DFT results

Compound	Symmetry	System	Method	Remark	Electron effective mass [m_0]	observed
wurtzite boron phosphide	P6$_3$mc, hexagonal	+6.75% shear, axes [1-100] and [11-20]	rSCAN	-	0.32	unstrained BP (zincblende, F-43m): electron mass 0.67 m_e (300 K)
C$_4$H$_5$BrN$_2$O	P-1, triclinic	at 2 gigapascals	r²SCAN+D4	doubtful	2.55	-
RbCl$_2$	I4/mmm, tetragonal	(110) biaxial strain, ε$_∥$ = +3%, ε$_⊥$ = 0	DFT-HSE06	-	1.51	-
LiLa$_2$FeO$_6$	R-3, rhombohedral	(11-20) in-plane biaxial strain of -2%	DFT-PBEsol	not the ground state; doubtful	1.07	-
CaIn2Te4	I422	-	DFT-PBEsol	-	0.19	-
FeS$_6$F$_2$	P-1, triclinic	magnetic ordering: ferromagnetic	r²SCAN+rVV10	-	1.41	-
MnC18N5H16O4	P-1	+1.5% strain applied along the [001] axis	mBEEF	doubtful	2.96	-
C$_2$H$_8$N$_4$O$_3$	P2$_1$/c, monoclinic	-	r²SCAN+D4	doubtful	3.34	-
Y$_3$O$_4$Br	P4/mmm, tetragonal	-	DFT-r2SCAN	-	0.45	-
Sn$_3$Ge$_3$Se$_2$Te$_4$	Cm, monoclinic	-	r²SCAN+rVV10	doubtful	0.22	-
molybdenum trisulfide	Pnma, orthorhombic	(001) in-plane biaxial strain of -1.2%	r²SCAN+rVV10	-	1.18	-
Ba$_2$C$_3$	Pnnm, orthorhombic	-	revTPSS	-	0.88	-
calcium telluride	R-3m, rhombohedral	-	HSE06+D3(BJ)	-	0.76	-
Ta$_3$NbO$_{10}$	Cm, monoclinic	at 8 gigapascals	TM	-	0.84	-
indium sulfide	R-3c, rhombohedral	+1.5% strain applied along the [0001] axis	DFT-HSE06	-	0.11	-
Mg$_3$CdF$_8$	Cmmm, orthorhombic	(100) in-plane biaxial strain of +3%	DFT-PBEsol	-	0.56	-
silver thioarsenate	Pmn2$_1$, orthorhombic	(100) in-plane biaxial strain of +2%	DFT-HSE06	-	0.21	-
CsK2I3	P-3m1	-	DFT-PBEsol	-	0.33	-
Lu$_6$O$_6$SeS$_2$	P-31m, trigonal	-	DFT-r2SCAN	-	0.51	-
ilmenite-type zinc metagermanate	R-3, rhombohedral	+1.5% shear, axes [0001] and [1-100]	DFT-PBEsol	-	0.23	-
K2LaNb5O15	P4/mbm	-3.6% biaxial strain in the (001) plane	DFT-HSE06	-	0.71	-
C$_{18}$H$_{12}$N$_2$S$_2$	P-1, triclinic	-	rVV10	-	2.94	-
Cu$_2$CdO$_4$	I4$_1$/a, tetragonal	-	DFT-PBEsol	doubtful: the gap is so narrow that the bands may be inverted	1.30	-
C14H22CuN4	P-1	-	rVV10	doubtful	4.67	-